We ran r²SCAN on tetragonal CoMnLaGe₂ in I4̄m2 and found that its modulus of elasticity in shear is 67.1 GPa, its elastic modulus (E) is 162 GPa, its Poisson's ratio ν is 0.20, its volumetric mass density is 7.17 g cm⁻³, its incompressibility K is 91.0 GPa and its universal anisotropy index A^U is 0.25.
We ran r²SCAN+U on monoclinic PuRb₂O₃ in C2/m and found that its mean atomic volume is 18.9 Å³ per atom.
We ran r²SCAN on hexagonal Ba₇H₁₂At₂ in P6̄ and found that its electron occupation of the 5p subshell per barium atom is 6.0, its centre of gravity of the occupied Ba 5p states with respect to the top of the valence band is -11.86 eV, its electron occupation of the 1s subshell per hydrogen atom is 1.6, its centre of gravity of the occupied H 1s states with respect to the top of the valence band is -1.02 eV, its electron occupation of the 6p subshell per astatine atom is 5.7 and its centre of gravity of the occupied At 6p states with respect to the top of the valence band is -2.01 eV.
We ran r²SCAN shifted to the HSE06 gap on tetragonal Al₄BaSb₂O₁₂ in I4/m and found that its ordinary-ray index of refraction at a wavelength of 589 nm is 1.80 and its refractive index along the c axis at 589 nm is 1.83.
When Rb2LiSrBr5 in Cmc21 is calculated with r²SCAN+rVV10, the energy offset between the first and second valence bands is 0.00 eV.
We ran HSE06 on monoclinic SnCr₂Ag₂S₆ in C2/m and found that its theoretical direct gap Eg^dir is 2.70 eV and its bandgap calculated with spin–orbit coupling (SOC) is 2.40 eV.
We ran r²SCAN+rVV10 on tetragonal Bi₂Pd₂Ba in I4/mmm and found that its closest Pd–Bi contact distance is 2.74 Å and its closest Ba–Pd contact distance is 3.73 Å.
When monoclinic Sn₄Au₂Na₃ in C2/m is calculated with r²SCAN, the abs. cross section per particle volume (small sphere in water, 400–700 nm) is 10 μm²/μm³ and the abs. cross section per particle volume (small sphere in water, 700–1350 nm) is 4.2 μm²/μm³.
When monoclinic Pt₂Mg₃Ba₂ in C2/m is calculated with r²SCAN, the electronic density of states N(EF) with SO coupling is 0.45 per eV per atom.
When quadruple perovskite Mn₄Cu₃HoO₁₂ is calculated with r²SCAN+U, the electron occupation of the 2p subshell per oxygen atom is 5.0 and the occupied O 2p band center relative to the Fermi level is -4.29 eV.
We ran r²SCAN+rVV10 shifted to the HSE06 gap on Ba(OH)Br·2H2O in P4/nmm and found that its long-wavelength index of refraction is 1.70, its high-frequency relative permittivity is 2.88, its real part of the complex refractive index at 589 nm is 1.72, its long-wavelength refractive-index anisotropy is 0.025, its optical birefringence at 589 nm is 0.028 and its Abbe coefficient is 49.
We ran r²SCAN+rVV10 on triclinic C₂₄H₂₂N₈O₈Zn in P1̄ and found that its average Bader charge of Zn is 1.40 e, its average Bader charge of C is 0.24 e, its average Bader charge of O is -0.75 e, its average Bader charge of N is -0.76 e and its average Bader charge of H is 0.22 e.
When CaIr4Si2 in P42/mnm is calculated with r²SCAN, the heat of formation is -0.71 eV/atom.
We ran r²SCAN on orthorhombic HgV₂O₆ (mercury(II) metavanadate) in Pbca and found that its energy above the hull (EAH) is 0.0 meV atom⁻¹, its E_coh is 5.04 eV/atom, its volumetric mass density is 6.26 g cm⁻³ and its formation energy with SOC is -2.050 eV/atom.
We ran r²SCAN+rVV10 on monoclinic AgBaSbSe₃ in P2₁/m and found that its density of states effective mass for electrons is 0.73 m₀, its effective conduction band density of states (300 K) is 1.5e+19 per cm³, its energy offset of the second conduction band from the first is 0.69 eV, its hole effective mass mh* is 1.3 m₀, its mh* (DOS) is 2.4 m₀ and its NV (300 K) is 9.4e+19 per cm³.
When Sc4Ni2RuIn in R-3m is calculated with r²SCAN, the R(450 nm) is 44 %, the R(550 nm) is 44 %, the R(633 nm) is 38 % and the R(650 nm) is 38 %.
When ZrVCo4 in F-43m is calculated with r²SCAN, the heat of formation is -0.10 eV/atom.
When orthorhombic RuMn₂ in Cmcm is calculated with r²SCAN, the R(450 nm) is 56 %, the R(550 nm) is 58 %, the R(633 nm) is 59 % and the R(650 nm) is 59 %.
When monoclinic Zn₂AuNi₆ in C2/m is calculated with r²SCAN, the saturation magnetic polarisation Js is 0.27 T and the spin polarisation P(EF) is -57 %.
We ran r²SCAN+rVV10 on InP (indium phosphide) and found that its avg. Bader vol. (In) is 21.4 Å^3 and its avg. Bader vol. (P) is 29.6 Å^3.
We ran r²SCAN on hexagonal CdAuCe in P6̄2m and found that its electron occupation of the 5d subshell per cerium atom is 2.4, its occupied Ce 5d band center relative to the Fermi level is -2.22 eV, its electron occupation of the 4f subshell per cerium atom is 1.2, its occupied Ce 4f band center relative to the Fermi level is -0.34 eV, its electron occupation of the 5d subshell per gold atom is 9.6 and its occupied Au 5d band center relative to the Fermi level is -4.97 eV.
When La3AgO in Cmcm is calculated with r²SCAN+rVV10, the main component Vzz of the EFG tensor at Ag is 5.61 ×10²¹ V/m², the EFG asymmetry parameter η at the Ag site is 0.47, the main component Vzz of the EFG tensor at O is -0.32 ×10²¹ V/m², the EFG asymmetry parameter η at the O site is 0.15, the O NQCC (absolute value) is 0.200 MHz and the highest O NQR frequency is 0.060 MHz.
When rhombohedral Zr₄Hf₃ScN₈ in R3̄m is calculated with r²SCAN, the abs. cross section per particle volume (small sphere in water, 400–700 nm) is 65 μm²/μm³ and the abs. cross section per particle volume (small sphere in water, 700–1350 nm) is 0.98 μm²/μm³.
When NbN in Fm-3m is calculated with r²SCAN, the imaginary part of the interband dielectric function at 3 eV is 1.8 and the imaginary part of the interband dielectric function at 5 eV is 4.9.